Sc6Mg2CO (#225), neutral oxygen vacancy defect, 40-atom supercell, elemental reference states by HSE (remark: doubtful: it includes the strain energy of another functional's geometry) → formation energy 6.5 eV
In2Mg6N(111) slab (#225), 20.4 Å thick film by LDA → D(E) averaged from about 0.2 eV below to about 0.2 eV above EF 0.391 states/eV per atom
Ta2CS2, sheet by r²SCAN → vacuum work function 5.5 eV
Mo3Si5C8 (R3m), P substituting for Si (site 4 of 5), 20% P by r²SCAN → D(E) averaged from about 0.4 eV below to about 0.4 eV above EF 0.418 states/eV per atom